formula & space group & theory & mass per unit volume [g/cm3] & ΔE vs. competing phases [meV per atom] & cohesive energy [eV atom⁻¹] & density of states at the Fermi level [per eV per atom] \\
\hline
LaYAl4 & F-43m & r2SCAN & 4.35 & 28 & 4.27 & 0.81 \\